r2SCAN meta-GGA gives BaPtSb (space group #187) an E_form of -1.09 eV per atom. BEEF-vdW predicts that Na2HgBrCl3 (space group #38) has an E_form of -1.37 eV per atom. MACE-MPA-0 (machine-learned potential) predicts that Fe5CoAl3Si3 (space group #44) has an E_form of -0.49 eV per atom. r²SCAN-L predicts that Zr4AgAl3 (space group I4/mmm) has an E_form of -0.35 eV per atom.